First-principles data

When Tl2Au2Se3S (Amm2) is calculated with GGA-PBEsol (remark: without LO-TO splitting), the highest phonon wavenumber at q = 0 (without LO–TO splitting) is 302 1/cm.
When Mg3Se2Te (I-4m2, no. 119) is calculated with PET-OMat-S+D3(BJ) (machine-learned potential), the polycrystalline shear modulus in the Voigt-Reuss-Hill approximation is 12.95 GPa, the E_Hill is 35.43 GPa, the stiffness matrix element C11 is 67.76 GPa, the stiffness matrix element C12 is 28.15 GPa, the stiffness matrix element C13 is 39.70 GPa and the stiffness matrix element C33 is 52.11 GPa.